Computed values

Q: What does transition-state theory on optB88-vdW//r²SCAN+rVV10 give for the reaction AlMe2(OiPr) → AlC4H10O* + CH3* (AlMe2(OiPr) = isopropoxodimethylaluminium) on non-crystalline SiO2 with 4.1 surface OH groups per square nanometer (1.45 nm² surface unit cell, gas-phase pressure of 10 Pa) (remark: r2SCAN+rVV10 missed its lab check on sticking probabilities; one patch of a glass that a learned potential made; the adsorbed and transition states count from slightly different forms of the surface; the slab has a lower form; with estimated vibrations)?
A: The log10 of the site-normalised net rate (s⁻¹) at 150 °C, parallel reactions not considered is -32.0, the log10 of the site-normalised net rate (s⁻¹) at 250 °C, parallel reactions not considered is -23.4, the log10 of the site-normalised net rate (s⁻¹) at 350 °C, parallel reactions not considered is -18.7 and the log10 of the site-normalised net rate (s⁻¹) at 450 °C, parallel reactions not considered is -16.5.

Q: What does transition-state theory on r²SCAN+rVV10 give for the reaction Ru(tmm)(CO)3 → Ru(tmm)(CO)2* + CO* (Ru(tmm)(CO)3 = tricarbonyl(trimethylenemethane)ruthenium) at a full inhibitor layer of 1,3-dimethylimidazol-2-ylidene (bound by IMe → C5H7N2* + ½ H2; 3.8 per nm²) on clean Ru(0001) (1.57 nm² surface unit cell, gas-phase pressure of 10 Pa) (remark: not checked against measurements; from a constrained structure, not a true saddle; the final products' energy is unknown; with estimated vibrations)?
A: The log10 of the site-normalised net rate (s⁻¹) at 150 °C, parallel reactions not considered is -43.4, the log10 of the site-normalised net rate (s⁻¹) at 250 °C, parallel reactions not considered is -35.4 and the log10 of the site-normalised net rate (s⁻¹) at 350 °C, parallel reactions not considered is -29.8.

Q: What does transition-state theory on rev-vdW-DF2//r²SCAN+rVV10 give for the reaction MoO2Br* + H2 → MoHOBr(OH)* on amorphous Si3N4 with 4.3 NH2 and 4.3 NH per nm², carrying the product of N-H* + MoO2Br2 → N-MoO2Br* + HBr (1.16 nm² cell, gas at 10 Pa) (remark: not checked against measurements; a lower path may exist; its edge-sharing tetrahedra may be unusually reactive; one patch of a glass that a learned potential made; the precursor's own reaction is doubtful; the product can fall back, so it assumes a further step that takes 1 s; the slab has a lower form; with estimated vibrations)?
A: The log10 of the site-normalised net rate (s⁻¹) at 150 °C, parallel reactions not considered is -21.7, the log10 of the site-normalised net rate (s⁻¹) at 250 °C, parallel reactions not considered is -19.8, the log10 of the site-normalised net rate (s⁻¹) at 350 °C, parallel reactions not considered is -18.5 and the log10 of the site-normalised net rate (s⁻¹) at 450 °C, parallel reactions not considered is -17.7.

Q: What does transition-state theory on r²SCAN+rVV10 give for the reaction O-H* + HfCp2Cl2 → O-Hf(C5H5)Cl2* + CpH (HfCp2Cl2 = dichlorobis(cyclopentadienyl)hafnium) on amorphous Al2O3 with 7.2 OH per nm² (1.11 nm² cell, gas at 10 Pa) (remark: this method missed its lab check on sticking probabilities; one patch of a glass that a learned potential made; the slab has a lower form; with estimated vibrations)?
A: The log10 of the site-normalised net rate (s⁻¹) at 150 °C, parallel reactions not considered is 1.9, the log10 of the site-normalised net rate (s⁻¹) at 250 °C, parallel reactions not considered is 1.8, the log10 of the site-normalised net rate (s⁻¹) at 350 °C, parallel reactions not considered is 1.2 and the log10 of the site-normalised net rate (s⁻¹) at 450 °C, parallel reactions not considered is 0.7.

Q: What does transition-state theory on optB88-vdW//r²SCAN+rVV10 give for the reaction Hf(OiPr)4 → Hf(OiPr)3* + OiPr* (Hf(OiPr)4 = tetraisopropoxohafnium) at a full inhibitor layer of acetylacetone (enol) (bound by Hacac → C5H7O2* + ½ H2; 2.7 per nm²) on clean W(110) (1.48 nm² surface unit cell, gas-phase pressure of 10 Pa) (remark: not checked against measurements; an unconfirmed saddle; the product can fall back, so it assumes a further step that takes 1 s; with estimated vibrations)?
A: The log10 of the site-normalised net rate (s⁻¹) at 150 °C, parallel reactions not considered is -28.1, the log10 of the site-normalised net rate (s⁻¹) at 250 °C, parallel reactions not considered is -26.2 and the log10 of the site-normalised net rate (s⁻¹) at 350 °C, parallel reactions not considered is -25.0.

Task: estimate the transition-state theory on optB88-vdW//r²SCAN+rVV10 result for the reaction O-H* + Hf(MeCp)2Me(OMe) → O-Hf(MeCp)2Me* + MeOH (Hf(MeCp)2Me(OMe) = methoxo(methyl)bis(methylcyclopentadienyl)hafnium) at a full inhibitor layer of butylphosphonic acid (bound by BuPO3H2 + OH* → PC4H10O3* + H2O; 3.3 per nm²) on non-crystalline HfO2 with 6.7 surface OH groups per square nanometer (1.19 nm² surface unit cell, gas-phase pressure of 10 Pa) (remark: not checked against measurements; a spectator ligand has slipped on or left its metal; no saddle was found; one patch of a glass that a learned potential made; the products lie above the transition state; with estimated vibrations).
Answer: log10 of the site-normalised net rate (s⁻¹) at 150 °C, parallel reactions not considered -26.6, log10 of the site-normalised net rate (s⁻¹) at 250 °C, parallel reactions not considered -21.9 and log10 of the site-normalised net rate (s⁻¹) at 350 °C, parallel reactions not considered -18.7